W2MoPd (space group P4/mmm) / PBEsol / volume per atom: 15 Å^3/atom
tetragonal Y$_2$PtIn intermetallic (space group P4/mmm) / BEEF-vdW / volume per atom: 24 Å^3/atom
tetragonal ordered Zn$_{0.25}$Cd$_{0.75}$ZrBi (space group I4mm) / r2SCAN (remark: without LO-TO splitting) / top zone-centre optical mode: 216 1/cm
tetragonal calcium palladium ruthenium silicide (CaPdRuSi$_2$) (space group I$\bar{4}$m2) / r²SCAN-L / N(E) within ~0.2 eV of E$_F$: 0.353 states/eV per atom
tetragonal Zr$_2$PdCu$_3$In$_2$ intermetallic (space group P$\bar{4}$m2) / HSE06 / N(E) within ~0.2 eV of E$_F$: 0.198 states/eV per atom
tetragonal Mn$_2$FeAl$_3$ intermetallic (space group P4/mmm), +6.75% [001]/[110] shear strain / PBEsol / avg. NN distance r$_{NN}$: 2.410 angstrom / shortest Al–X distance (X in the first shell): 2.366 angstrom / d$_{max}$ from Al to its first coordination shell: 3.171 angstrom
monoclinic ordered Cs$_{0.25}$Rb$_{0.25}$K$_{0.5}$CdAs (space group C2/m) / PBEsol / volume per atom: 31 Å^3/atom
trigonal cesium strontium thallium iodide (CsSrTlI$_6$) (space group P312), in the unit cell of CsSrInI$_6$ / HSE06 / calculated VBM–CBM gap: 1.8 eV